Simulation summary

We ran ωB97M-V//r2SCAN+rVV10 on the ligand transfer F* + AlCl(CH3)2 → CH3* + AlFCl(CH3), which hands CH3 to a top Si atom (originally bonded to 3 N and 1 F) on β-Si3N4(0001) (θ_F = 6.0 nm⁻², θ_NH = 6.0 nm⁻²) (A = 1.50 nm² per surface cell) (remark: not checked against measurements) and found that its adsorption energy before reaction (negative if bound) is -0.92 eV, its reaction energy (from the separated reactants to the separated products) is -0.27 eV, its reaction energy (from the separated reactants to the adsorbed products, before desorption) is -0.79 eV and its desorption energy of the gaseous product is 0.52 eV.
We ran RPBE//r2SCAN+rVV10 on the reaction O-H* + Zr(NMe2)4 → O-Zr(NMe2)3* + HNMe2 (first ligand exchange) on SiO2 (amorphous, OH coverage 4.1 nm⁻²) (lateral cell size 1.45 nm²) (remark: not checked against measurements; one patch of a glass that a learned potential made) and found that its adsorption energy before reaction (negative if bound) is 0.92 eV and its reaction energy (from the separated reactants to the separated products, at the best site found) is -1.11 eV.